Within r²SCAN+U, triclinic Gd16Ti15O45(BO3) (P1, no. 1) is found to have a bulk modulus K of 173 GPa.

orthorhombic TmIrGa intermetallic (Pnma, no. 62) was studied in r²SCAN, where its ΔHf equals -1.00 eV/atom.

Within r²SCAN+U+rVV10, hexagonal lithium nickel oxide (Li2Ni4O5) (P6_3mc, no. 186) is found to have a relative area of the most exposed facet family in the Wulff construction of 77 % and an elongation ratio of the Wulff shape of 1.

orthorhombic Cs6Ag3Ta2AsTe4S8 (Fddd, no. 70) was studied in r²SCAN+rVV10, where its theoretical density equals 4.72 g/cm3, its decomposition energy (negative if stable) equals 39 meV per atom and its atomisation energy per atom equals 3.87 eV/atom.

Within r²SCAN, the (011) face of beta-NaAlO2 is found to have a surface energy of 1.47 J m-2.

monoclinic lead lutetium titanium oxide (PbLu15Ti16O56) (Cm, no. 8) was studied in HSE, where its calculated VBM–CBM gap equals 2.09 eV.

rhombohedral thallium mercury ruthenium oxide (Tl7HgRu8O28) (R-3m, no. 166) was studied in r²SCAN (remark: the magnetic order is undecided), where its magnetic moment equals 0.00 μB per atom.

Within r²SCAN, trigonal copper aluminum oxide (Cu2AlO2) (P-3m1, no. 164) is found to have a shear modulus of 63 GPa and a tensile modulus of 168 GPa.

Within HSE, monoclinic InSn2Se2Br (P2_1/m, no. 11) is found to have a calculated minimum direct band gap of 1.05 eV.

tetragonal Sc4AsS4 (I4/m, no. 87) was studied in r²SCAN, where its theoretical density equals 3.49 g/cm3, its decomposition energy (negative if stable) equals 73 meV per atom, its atomisation energy per atom equals 5.43 eV/atom and its total DOS at the Fermi energy equals 0.28 per eV per atom.

Within r²SCAN+rVV10, K6PdI4 (R-3c) is found to have a bulk modulus K of 11 GPa.

Within G0W0@r²SCAN, trigonal Li2La8Si6O24(O2) (P-3, no. 147) is found to have an offset of the lowest direct bandgap above the fundamental bandgap in one-shot GW before excitonic corrections of 0.04 eV.